OH-terminated amorphous SiO2 (4.1 OH nm⁻²), reaction O-H* + O-Sn(OH)3* → (O)2Sn(OH)2* + H2O (condensation; following O-H* + SnCl4 → O-SnCl3* + HCl and then O-SnCl3* + H2O → O-SnCl2(OH)* + HCl and then O-SnCl2(OH)* + H2O → O-SnCl(OH)2* + HCl and then O-SnCl(OH)2* + H2O → O-Sn(OH)3* + HCl; the grafted Sn is bonded to one O and one OH of the surface), 1.45 nm² cell by HSE06-D3(BJ)//r2SCAN+rVV10 (remark: not checked against measurements; one patch of a glass that a learned potential made) -> E_a 0.36 eV, E_a,rev (from adsorbed products) 0.72 eV, maximum rise in energy from any state to a later one on the full reaction and desorption profile 0.79 eV